Calculated properties

| Formula | Case | Theory | Remark | Quadrupole coupling C_Q of ²H [MHz] | Field-gradient asymmetry η |
|---|---|---|---|---|---|
| amorphous InGaZnO₄ | H atom (neighbours In at 1.86 Å (which has 5 O), In at 1.88 Å (5 O), In at 2.35 Å (5 O); nearest O at 2.42 and 2.45 Å) at an O vacancy holding one H (charge -1; as H on metal; the missing O was bonded to 3 In; nearest metals In at 1.9 Å, In at 2.0 Å, In at 2.2 Å, Zn at 3.0 Å and In at 3.1 Å) | DFT (r2SCAN) | such values missed their lab check, which had only other elements; a learned potential made the glass; it may ionize in a larger cell; metals trap two of the electrons, and in HSE06 such forms are almost never as stable as charge +1 | 0.060 | 0.38 |